Simulation summary

monoclinic Rb2KScF6 by r²SCAN shifted to the HSE06 gap -> long-wavelength limit of the optical refractive index n∞ 1.44, high-frequency dielectric constant 2.07, index of refraction at 589 nm 1.45, optical anisotropy Δn in the long-wavelength limit 0.001, 589 nm birefringence 0.001, Abbe number 90